First-principles data

r2SCAN meta-GGA run on Lu₂Sc₂HfN₄ in No. 8 finished: mean distance from Sc to its 5 nearest neighbours = 2.301 Å, mean distance from Lu to its 5 nearest neighbours = 2.322 Å
r2SCAN meta-GGA run on Zr₃Sc₅Pb₈ in No. 8 finished: mean distance from Sc to its 5 nearest neighbours = 2.987 Å, mean distance from Zr to its 5 nearest neighbours = 3.001 Å
r2SCAN meta-GGA run on LuSc₃HfN₄ in No. 8 finished: mean distance from Sc to its 5 nearest neighbours = 2.277 Å, mean distance from Lu to its 5 nearest neighbours = 2.306 Å